Simulation summary

At the DFT (r2SCAN) level, Rh5In2As [#55] shows a mean Bader charge (Rh) of -0.34 e, a mean Bader charge (In) of 0.80 e and a mean Bader charge (As) of 0.13 e.
At the DFT (r2SCAN) level, NaScCr2O8·2H2O [#15] shows a mean Bader charge (Na) of 0.92 e, a mean Bader charge (Sc) of 2.19 e, a mean Bader charge (Cr) of 2.21 e, a mean Bader charge (O) of -1.02 e and a mean Bader charge (H) of 0.66 e.
According to r2SCAN+rVV10, gold diantimonide [#58] has a mean Bader charge (Au) of -0.68 e and a mean Bader charge (Sb) of 0.34 e.
At the DFT (r2SCAN) level, CaPtAg [#63] shows a mean Bader charge (Ca) of 1.39 e, a mean Bader charge (Pt) of -1.22 e and a mean Bader charge (Ag) of -0.18 e.
At the DFT (r2SCAN) level, Yb3Ni13B2 [#191] shows a mean Bader charge (Yb) of 1.47 e, a mean Bader charge (Ni) of -0.29 e and a mean Bader charge (B) of -0.30 e.
According to DFT (r2SCAN), Ba6Rh2Ag [#162] has a mean Bader charge (Ba) of 0.87 e, a mean Bader charge (Rh) of -1.86 e and a mean Bader charge (Ag) of -1.42 e.
According to DFT (r2SCAN), MgOsO4 [Cmmm] has a mean Bader charge (Mg) of 1.77 e, a mean Bader charge (Os) of 2.56 e and a mean Bader charge (O) of -1.08 e.
At the DFT (r2SCAN) level, La2Pd4PtSn3 [P-4m2] shows a mean Bader charge (La) of 1.62 e, a mean Bader charge (Pd) of -0.75 e, a mean Bader charge (Pt) of -0.89 e and a mean Bader charge (Sn) of 0.21 e.